DFT results

DFT (r2SCAN) predicts that neutral Al on the S site (Al_{S}) (site 3 of 3) in dialuminum trisulfide (Al2S3) (No. 12) (60-atom cell, Al-rich) has an E_f of 2.35 eV. MACE-MPA-0 (machine-learned potential) predicts that a neutral Sc vacancy (site 1 of 2) in Sc2S3 (C2/c) (30-atom cell, Sc-rich) has an E_f of 7.07 eV. rev-vdW-DF2 predicts that a neutral Sn vacancy defect (Vac_{Sn}) (site 1 of 4) in ordered Sn0.5Ge0.0625Si0.4375 (No. 81) (32-atom cell, from the pure elements) (remark: doubtful: it includes the strain energy of another functional's geometry) has an E_f of 3.03 eV. vdW-DF-cx predicts that neutral Zr on the Al site (Zr_{Al}) (next to 9 Al, 4 Cu and 1 Zr) in ZrCu5Al7 (No. 5) (26-atom cell, from the pure elements) (remark: doubtful: it includes the strain energy of another functional's geometry) has an E_f of 0.69 eV. DFT (PBEsol) predicts that a neutral Ga vacancy defect (Va_{Ga}) in NbV2Ga2 (No. 127) (30-atom cell, from the pure elements) has an E_f of 3.15 eV. DFT (PBEsol) gives a neutral Pd vacancy defect (Vac_{Pd}) in Pt6PdSn (No. 123) (32-atom cell, from the pure elements) an E_f of 1.09 eV. OFR2 gives the neutral Cu self-interstitial (Cu_{i}) in Ca2Pt7CuP3 (No. 119) (26-atom cell, from the pure elements) (remark: doubtful: it includes the strain energy of another functional's geometry) an E_f of 0.53 eV. PET-OMAD-S (machine-learned potential) predicts that a neutral Pd vacancy defect (Vac_{Pd}) in Mg5Pd4In4 (No. 2) (26-atom cell, from the pure elements) (remark: doubtful: it relaxed to a cell whose proportions differ from the given one's by over 8%) has an E_f of 1.37 eV. hybrid DFT (HSE06) predicts that a neutral Pt vacancy defect (Vac_{Pt}) (site 1 of 3) in Ca2Pt4AgGa3 (No. 115) (30-atom cell, from the pure elements) (remark: doubtful: it includes the strain energy of another functional's geometry) has an E_f of 2.12 eV. DFT (r2SCAN) predicts that neutral Sn on the In site (Sn_{In}) (site 3 of 4) in In9Sn2Bi (No. 123) (24-atom cell, from the pure elements) has an E_f of 0.21 eV. LAK gives a neutral Al vacancy defect (Vac_{Al}) (4-fold site) in Mg2InAl3O8 (No. 12) (28-atom cell, from the pure elements) (remark: doubtful: it includes the strain energy of another functional's geometry) an E_f of 12.64 eV. DFT (r2SCAN) predicts that a neutral F interstitial in InCrGaF6 (C2) (27-atom cell, from the pure elements) has an E_f of -3.78 eV. SevenNet-0 (machine-learned potential) gives a neutral Cs vacancy in CsBeBr3 (R3m) (35-atom cell, from the pure elements) (remark: doubtful: it relaxed to a cell whose proportions differ from the given one's by over 8%) an E_f of 3.52 eV. r²SCAN+SOC gives a neutral Al vacancy defect (Vac_{Al}) (next to 9 Al and 3 Cu) in MoCuAl10 (No. 2) (36-atom cell, from the pure elements) (remark: doubtful: it includes the strain energy of another functional's geometry) an E_f of 0.22 eV. PET-OMat-S (machine-learned potential) gives neutral Co on the Al site (Co_{Al}) (9-fold site) in CoAl5 (No. 140) (24-atom cell, Co-rich) an E_f of 0.09 eV. rev-vdW-DF2 predicts that a neutral Ca vacancy defect (Vac_{Ca}) in Ca4Au3Sb (No. 139) (32-atom cell, from the pure elements) (remark: doubtful: it includes the strain energy of another functional's geometry) has an E_f of 2.24 eV. hybrid DFT (HSE06) predicts that a neutral W-on-Ta antisite in TaNb3W2C3 (P3m1) (36-atom cell, from the pure elements) (remark: doubtful: it includes the strain energy of another functional's geometry) has an E_f of 1.25 eV. rVV10 gives a neutral Te vacancy defect (Vac_{Te}) (site 2 of 2) in ordered SnS1.5Te0.5 (No. 1) (24-atom cell, from the pure elements) an E_f of 0.23 eV. PET-OMAD-S (machine-learned potential) predicts that a neutral As vacancy defect (Vac_{As}) in ordered GaAs0.25Sb0.75 (No. 115) (32-atom cell, from the pure elements) has an E_f of 2.69 eV. hybrid DFT (HSE06) gives neutral Cr on the Sn site (Cr_{Sn}) in ZnCr2SnO6 (No. 146) (40-atom cell, from the pure elements) an E_f of -0.63 eV. r²SCAN+D3(BJ)+SOC predicts that neutral Sc on the As site (Sc_{As}) in ordered Sc5Sb1.5As1.5 (No. 189) (32-atom cell, from the pure elements) (remark: doubtful: it includes the strain energy of another functional's geometry) has an E_f of 4.07 eV. MACE-MPA-0 (machine-learned potential) predicts that a neutral Co vacancy defect (Vac_{Co}) (site 3 of 5) in LaZrCo10 (No. 47) (24-atom cell, from the pure elements) has an E_f of 1.04 eV. DFT (PBEsol) gives a neutral Al vacancy defect (Vac_{Al}) in MoCuAl2 (No. 65) (32-atom cell, from the pure elements) an E_f of 2.74 eV. DFT (r2SCAN) predicts that a neutral Se vacancy defect (Vac_{Se}) (site 1 of 2) in Cd2Hg3S3Se2 (No. 44) (30-atom cell, from the pure elements) has an E_f of 1.93 eV. DFT (PBEsol) predicts that a neutral C vacancy in Ta2Nb4CN5 (P-6m2) (48-atom cell, from the pure elements) has an E_f of 2.23 eV. PET-OMAD-S (machine-learned potential) predicts that a neutral Ti-on-Si antisite (next to 5 Si, 1 Ti, 3 W and 1 Zr) in ZrTiW2Si8 (C222) (24-atom cell, from the pure elements) has an E_f of 0.55 eV. hybrid DFT (HSE06) predicts that a neutral interstitial H atom (H_{i}) in Ti2RuZn (No. 123) (32-atom cell, from the pure elements) (remark: doubtful: it includes the strain energy of another functional's geometry) has an E_f of 0.22 eV. DFT (r2SCAN) gives neutral N on the C site (N_{C}) in Hf2Zr2CN3 (No. 166) (32-atom cell, from the pure elements) (remark: doubtful) an E_f of -1.74 eV. MACE-MPA-0 (machine-learned potential) gives a neutral Au-on-Ag antisite (next to 9 Ag and 3 Au) in Au2Ag2In (R3m) (35-atom cell, from the pure elements) an E_f of -0.08 eV. DFT (r2SCAN) gives neutral Cs on the Rb site (Cs_{Rb}) in CsRbHgTe (No. 216) (32-atom cell, from the pure elements) an E_f of -0.08 eV. SevenNet-0 (machine-learned potential) predicts that a neutral Sr vacancy defect (Vac_{Sr}) in SrZnOTe (No. 186) (32-atom cell, from the pure elements) has an E_f of 5.13 eV. rVV10 gives neutral vanadium on the Hf site (site 1 of 3) in VHf3TaS10 (No. 156) (45-atom cell, from the pure elements) an E_f of 2.45 eV.